Computed values

Compound  Space group  System  Functional  Result
tetragonal AgBaGeMg2  #107  -  r2SCAN  density of states within about 0.4 eV of the Fermi level 0.420 states/eV per atom
LiOsF6  R-3  (10-10) surface, 4.6 Å film  PBEsol  magnetic moment 0.38 μB per atom